DFT results

Neutral Co$_{Ni}$ (site 1 of 4) in Co$_3$Ni$_4$Al$_7$ [Pm] (28-site supercell) was studied in DFT-PBEsol, where its density of states within about 0.4 eV of the Fermi energy equals 0.559 states/eV per atom, its DOS spin polarization near E$_F$ equals 0.84 %, its total magnetization of the cell equals 0.742 Bohr magnetons and its maximum spin magnetic moment on a single atom equals 0.206 Bohr magnetons. MgSc$_2$In [Cmcm] was studied in DFT-HSE06, where its density of states within about 0.4 eV of the Fermi energy equals 0.537 states/eV per atom. Within DFT-PBEsol, ScNbFeSiGe [Cm] is found to have a density of states within about 0.4 eV of the Fermi energy of 0.745 states/eV per atom and a formation energy referenced to the C2/m phases of ScNbFeSi$_2$ and ScNbFeGe$_2$ of 3.159 meV atom⁻¹. Zn$_{In}$ (16-fold site) in Cu$_7$In$_6$ [R-3m] (1 out of 24) was studied in BEEF-vdW, where its density of states within about 0.4 eV of the Fermi energy equals 0.338 states/eV per atom. Neutral Co$_{V}$ in VMnFeCo [F-43m] (32-site supercell) was studied in DFT-PBEsol (remark: doubtful), where its density of states within about 0.4 eV of the Fermi energy equals 0.725 states/eV per atom, its DOS spin polarization near E$_F$ equals -15.51 %, its total magnetization of the cell equals 42.31 Bohr magnetons and its maximum spin magnetic moment on a single atom equals 2.327 Bohr magnetons. Within DFT-r2SCAN, S$_{Se}$ (next to 4 Sr and 2 Y) in Sr$_4$YSe$_5$ [I4/m] (1 out of 15) is found to have a density of states within about 0.4 eV of the Fermi energy of 0.264 states/eV per atom. Br substituting for N in rock-salt InN [Fm-3m] (1 in 16) was studied in DFT-PBEsol, where its density of states within about 0.4 eV of the Fermi energy equals 0.086 states/eV per atom. Nb7Rh6 [R-3m] was studied in DFT-HSE06, where its density of states within about 0.4 eV of the Fermi energy equals 0.712 states/eV per atom.